Computed values

- adsorbed B atom on Cl-precovered Mo(110), Cl precoverage 8.9 × 10¹⁴ cm⁻², cell cross-section 1.12 nm^2: rev-vdW-DF2 (remark: the surface itself rearranges; the layer rearranges into a higher form than its reference, and a lower one may exist; an adsorbed atom has sunk below the surface) closest B(ads)–Mo(surf) contact 2.14 Å